Computed values

| Compound | Functional | Remark | Result |
|---|---|---|---|
| Ni3Si deposited on InAlAs2 (110) | r²SCAN with HSE06 band edges | this method failed its lab check | electron Schottky barrier 0.48 eV; hole Schottky barrier 0.88 eV |
| interface between Al3Sc (111) and Al2O3 (0001) (corundum type) | r²SCAN+rVV10 with HSE06 band edges | - | electron Schottky barrier 4.65 eV |
| orthorhombic YGe3 (001)/cubic Ge (111) interface | r²SCAN+rVV10 with HSE06 band edges | this method failed a lab check: a barrier's change between two metals on one substrate | electron Schottky barrier 0.62 eV; hole Schottky barrier 0.05 eV |
| Nb deposited on BeTe (001) | r²SCAN with HSE06 band edges | this method failed a lab check: a barrier's change between two contacts on one III–V crystal; this method failed a lab check: a barrier's change between two nitrides or other such compounds on Si or Ge | electron Schottky barrier 1.90 eV; hole Schottky barrier 0.51 eV |
| ZrB2 deposited on InAlAs2 (001) | r²SCAN with HSE06 band edges | this method failed a lab check: a barrier's change between two contacts on one III–V crystal; this method failed a lab check: a barrier's change between two nitrides or other such compounds on Si or Ge | electron Schottky barrier 0.46 eV; hole Schottky barrier 0.90 eV |
| D03 LaMg3 (110)/cubic In2O3 (110) interface | r²SCAN+rVV10 with HSE06 band edges | this method failed a lab check: a barrier's change between two metals on one substrate | electron Schottky barrier -0.63 eV; hole Schottky barrier 3.24 eV |
| amorphous Zr0.9Ti0.1O2 on Ge7Sn | r²SCAN with hybrid band edges | a learned potential made the glass; this method failed its lab check | conduction band offset (insulator relative to the semiconductor) 2.50 eV; valence band offset (barrier for holes) 3.007 eV |
| CoPt3 deposited on 3C-SiC (001) | r²SCAN with HSE06 band edges | this method failed its lab check | electron Schottky barrier 0.75 eV; hole Schottky barrier 1.47 eV |
| interface between Ba (110) and wurtzite-structured AlN (11−20) | r²SCAN+rVV10 with HSE06 band edges | - | electron Schottky barrier 2.30 eV |
| Ca5Au2 deposited on CdTe (001) | r²SCAN with HSE06 band edges | this method failed its lab check | electron Schottky barrier -0.36 eV; hole Schottky barrier 1.61 eV |
| Ti5Ge3 on H-terminated diamond(001) | r²SCAN with HSE06 band edges | this method failed its lab check | electron Schottky barrier 4.89 eV; hole Schottky barrier 0.40 eV |
| TiSi2 (010) [Cmcm]/tetragonal SrO2 (001) interface | r²SCAN+rVV10 with HSE06 band edges | this method failed a lab check: a barrier's change between two metals on one substrate | electron Schottky barrier 3.85 eV; hole Schottky barrier 0.85 eV |